DFT results

PBE+D3 predicts that CsBa2PI2 in P-6m2, #187 has an electron effective mass of 0.32 mₑ.